Simulation summary

crystal  symmetry  system  theory  remark  result
Ti-Al compound TiAl2  Pmmn, orthorhombic  (010) facet, 9.4 Å thick layer  r2SCAN+rVV10  -  work function 4.05 eV
1T'-TaTe2  -  Sn replacing Te (site 1 of 3), with 5.56% tin  r2SCAN+D3(BJ)  -  lattice constant a 14.73 Å; lattice constant b 3.644 Å; lattice constant c 9.387 Å; mean distance from the doped site to its 3 nearest neighbours 2.889 Å; change in volume per atom -1.468 %
Ti-Nb-Sn compound Ti2NbSn  P42/mmc, tetragonal  Zr replacing Nb, substitution level 1/8  r2SCAN+SOC  -  density of states within about 0.4 eV of the Fermi level 1.310 states/eV per atom
gold copper silicide Au2Cu8Si  -  (100)-oriented film, ca. 13 Å thick, in the ordered crystal's own setting, outermost Au sites occupied by Pt  GAM  -  work function 4.65 eV
thortveitite (Sc2Si2O7)  C2/m  Pb substituting for Sc, 1 in 6  r2SCAN  -  substitution energy 7.68 eV
Mg2Si2P3As  C2, monoclinic  Sb replacing As, substitution level 1/8  HSE06  -  calculated widest gap near the Fermi level 1.879 eV; calculated gap between filled and empty levels 1.879 eV
Ti-Cu compound TiCu5  F-43m, cubic  neutral Ti-on-Cu antisite defect (16-fold site), supercell of 24 atoms  WC  -  density of states within about 0.4 eV of the Fermi level 0.870 states/eV per atom
CuRhSiS4  Imma  neutral Rh vacancy, 56-atom cell  LDA  -  calculated widest gap near the Fermi level 0.638 eV; calculated gap between filled and empty levels 0.000 eV
Ir2Cu3Al3  P3m1  (11-20) surface, 4.2 Å film  r2SCAN  -  density of states within about 0.2 eV of the Fermi level 0.489 states/eV per atom
TaNb2VN4  P3m1  neutral Nb vacancy (site 2 of 2), 32-atom cell  r2SCAN  -  density of states within about 0.4 eV of the Fermi level 0.234 states/eV per atom
ZrTiMoCu  F-43m  Mg substituting for Ti, 1 in 8  r2SCAN  doubtful  substitution energy 0.98 eV
Hf-Pd-Ag compound Hf2Pd3Ag  P4mm, tetragonal  (110) facet, 4.8 Å thick layer  PET-OMat-S (machine-learned potential)  -  surface energy 1.41 J/m2
indium gallium nitride InGa6N7  R3, rhombohedral  neutral N self-interstitial, supercell of 28 atoms  mTASK  -  net spin moment of the cell 1 μB; largest spin moment on one atom 0.328 μB
VMo4GeSi2  I4/mcm, tetragonal  -  OFR2  -  density of states within about 0.4 eV of the Fermi level 0.589 states/eV per atom
hafnium silicide Hf3Si  Pm-3m, cubic  (111) facet, 12.2 Å thick layer  PBEsol  -  calculated band gap 0.00 eV
Hf3S2SeTe3  Cm  -  r2SCAN+D3(BJ)-ATM  -  volume 27.9 Å³/atom
Fe-Pt-Pd compound Fe4Pt2Pd3  C2/m, monoclinic  (100) facet, 8.0 Å thick layer  r2SCAN  -  net magnetic moment 1.66 μB/atom
Co-Cu-Ag-Al compound Co6CuAg2Al6  Fmmm, orthorhombic  -  PBEsol  -  volume 12.7 Å³/atom
molybdenum germanide MoGe2  P6222, hexagonal  (0001) facet, 11.2 Å thick layer  r2SCAN  -  surface energy 1.43 J/m2
BaZnOS(100)  Pca21, orthorhombic  12.5 Å thick layer  vdW-DF3-opt1  doubtful: it includes the strain energy of another functional's geometry  surface energy 0.49 J/m2
KNaTaNbO6  Pmmm, orthorhombic  -  r2SCAN  doubtful: the cell and its end members may not have kept one structure  energy of mixing from KNaNb2O6 and KNaTa2O6 in the P4/mmm structure 0.281 meV/atom
ZrMoSeTe3  P3m1, trigonal  neutral Te vacancy (site 3 of 3), supercell of 24 atoms  r2SCAN  doubtful: the average over energy may be far from the value at the Fermi level itself, and can even change the other way  density of states within about 0.4 eV of the Fermi level 0.249 states/eV per atom
Nb5Mo4Ru  P4/mmm  -  PBEsol  -  lowest optical phonon at the zone centre (negative if imaginary) 53.07 cm⁻¹
Y3VO6  R-3  N substituting for O (site 2 of 2), 1 in 24  r2SCAN  -  lattice constant a 9.374 Å; lattice constant c 10.70 Å; mean distance from the doped site to its 4 nearest neighbours 2.229 Å; change in volume per atom 0.112 %
HfTiSe4  P2/m  V substituting for Ti, 1 in 4  HSEsol  -  net spin moment of the cell 1.709 μB; largest spin moment on one atom 1.830 μB
calcium ruthenium oxide Ca2Ru3O8  P1, triclinic  N replacing O (site 7 of 8), substitution level 1/16  r2SCAN  -  net spin moment of the cell 4.998 μB; largest spin moment on one atom 1.320 μB
Ti-Cr-Pd compound Ti4CrPd3  P4/mmm, tetragonal  neutral Pd vacancy (13-fold site), 32-site supercell, all Δμ = 0 relative to the elemental phases  SevenNet-0 (machine-learned potential)  -  formation energy 2.18 eV
titanium manganese antimonide TiMn2Sb  Fm-3m, cubic  (110) facet, 8.5 Å thick layer  PET-OMat-S (machine-learned potential)  -  surface energy 1.54 J/m2
Fe5NiAl6  Cmmm  (010) surface, 18.1 Å film  PBEsol  -  surface energy 2.34 J/m2
Mg-Ti-Ga compound Mg2TiGa  P4/mmm, tetragonal  neutral Xe interstitial, 32-site supercell, all Δμ = 0 relative to the elemental phases  PET-OMat-S (machine-learned potential)  -  formation energy 7.51 eV
InGa5P4As2  C222  Se substituting for As, 1 in 4  LDA  doubtful: it includes the strain energy of another functional's geometry  substitution energy 0.38 eV
CuAlSSe(010)  Cc, monoclinic  15.3 Å thick layer  HSE06  -  ionization energy 6.20 eV